Calculated properties

| Formula | Case | Theory | Remark | Result |
|---|---|---|---|---|
| (111) face of TiN with a complete fluorine adlayer in the bulk-continuation nitrogen sites | reaction F* + MoOCl4 → Cl* + MoOFCl3, 0.93 nm² surface unit cell | RPBE//r2SCAN+rVV10 | r2SCAN+rVV10 missed its lab check on barriers; a lower path may exist; a structure isn't fully relaxed; its electronic state is in doubt; other bonds change too; the path was followed in a higher electronic state; the saddle may be that of another motion | transition-state energy relative to the separated reactants 1.07 eV; largest local barrier along the path, from an on-path minimum -0.09 eV |
| bare W(110) | reaction HfCp(OMe)3 → Hf(C5H5)(OMe)2* + OMe* (HfCp(OMe)3 = (cyclopentadienyl)trimethoxohafnium) at a full inhibitor layer of butanethiol (bound by BuSH → C4H9S* + ½ H2; 6.1 per nm²), 1.48 nm² cell | rev-vdW-DF2//r2SCAN+rVV10 | not checked against measurements; from a constrained structure, not a true saddle; the inhibitors move aside, over an unknown barrier | transition-state energy relative to the separated reactants 7.67 eV; activation barrier relative to the adsorbed state 8.05 eV; change in transition-state energy on inhibition, inhibited minus uninhibited, most favourable site on each surface 10.44 eV |
| amorphous HfO2 with 6.7 OH per nm² | reaction O-H* + HfCp(NMe2)3 → O-Hf(C5H5)(NMe2)2* + HNMe2 (HfCp(NMe2)3 = (cyclopentadienyl)tris(dimethylamido)hafnium) at a full inhibitor layer of 1,2,4-triazole (bound by triazole + OH* → C2H2N3* + H2O; 4.2 per nm²), less one molecule per cell,, 1.19 nm² cell | ωB97M-V//r2SCAN+rVV10 | not checked against measurements; a surface atom is drawn up, over an unknown barrier; from a constrained structure, not a true saddle; one patch of a glass that a learned potential made; the top may be a constrained point on the way into the layer | transition-state energy relative to the separated reactants 0.15 eV; change in transition-state energy on inhibition, inhibited minus uninhibited, most favourable site on each surface 1.95 eV |
| Cu(100) (clean surface) | reaction [C4H9S]* + HfCl4 → Cl* + [C4H9S]HfCl3 at a full inhibitor layer of butanethiol (bound by BuSH → C4H9S* + ½ H2; 5.9 per nm²), less one molecule per cell,, 1.01 nm² surface unit cell | rev-vdW-DF2//r2SCAN+rVV10 | not checked against measurements; the reference layer relaxed to a lower form; the top may be a constrained point on the way into the layer | transition-state energy relative to the separated reactants 0.55 eV |
| a-SiO2 (4.1 OH/nm²) | reaction O-H* + Cu(hfac)2 → O-Cu(hfac)* + Hhfac (Cu(hfac)2 = bis(hexafluoroacetylacetonato)copper) at a full inhibitor layer of (dimethylamino)trimethylsilane (bound by SiMe3(NMe2) + H* → SiC3H9* + C2H7N; 2.8 per nm²), less one molecule per cell,, 1.45 nm² surface unit cell | r2SCAN+rVV10 | not checked against measurements; an unconfirmed saddle; one patch of a glass that a learned potential made; the slab has a lower form | transition-state energy relative to the separated reactants 0.25 eV; activation barrier relative to the adsorbed state 1.25 eV; change in transition-state energy on inhibition, inhibited minus uninhibited, most favourable site on each surface 0.68 eV |
| bare Ru(0001) | reaction Hf(NMe2)4 → C8H23HfN4* + H* (by C-H scission; Hf(NMe2)4 = tetrakis(dimethylamido)hafnium) at a full inhibitor layer of phenol (bound by phenol → C6H5O* + ½ H2; 2.5 per nm²), 1.57 nm² cell | optB88-vdW//r2SCAN+rVV10 | not checked against measurements | transition-state energy relative to the separated reactants -0.08 eV; activation barrier relative to the adsorbed state 0.95 eV; change in transition-state energy on inhibition, inhibited minus uninhibited, most favourable site on each surface 2.65 eV; ΔE_rxn (separated reactants → adsorbed products) -0.90 eV |